Re5WZr3(01-12) surface (R-3m, #166) by DFT (r2SCAN) => surface energy 2.99 J/m2
BMoNb3S4 (I4/mcm, #140) by DFT (r2SCAN) => volume 29.2 Å³/atom
GaO42P12Tl23 (P31m, #157) by DFT (r2SCAN) => density 7.41 g/cm³, energy above competing phases 24 meV/atom, cohesive energy 4.49 eV/atom
Nb5S16Sn6 (Cm, #8) by r2SCAN+rVV10, with faces that a learned potential relaxed and DFT didn't => formation energy of a 5 nm particle, from slabs that a learned potential relaxed and DFT didn't -0.811 eV per atom
Hg29Li4Mn2Se32(001) surface (Cm, #8) by r2SCAN+rVV10 => surface energy 0.29 J/m2
Li8STe3 (I4/mmm, #139) by DFT (r2SCAN) => energy of formation -1.25 eV/atom
Hf3SSe (I4mm, #107) by r2SCAN+rVV10 => density 10.84 g/cm³, energy above competing phases 82 meV/atom, cohesive energy 6.36 eV/atom, states at Fermi level 0.31 per eV per atom
AcH2N2Na (Cm, #8) by DFT (r2SCAN) => electronic permittivity by r2SCAN 4.47
Sc2ZrTlP2S2 (R-3m) by DFT (r2SCAN) => energy of formation -1.61 eV/atom
Bi2C3Hf2Zr2 (P-3m1, #164) by DFT (r2SCAN) => density 9.97 g/cm³, cohesive energy 6.60 eV/atom, states at Fermi level 0.16 per eV per atom
BeCO3 (R-3, #148) by r2SCAN+rVV10 => density 1.88 g/cm³, energy above competing phases 68 meV/atom, cohesive energy 6.03 eV/atom
RbNbTe2 (P63/mmc), (11-20) surface by r2SCAN+rVV10 => surface energy 0.43 J/m2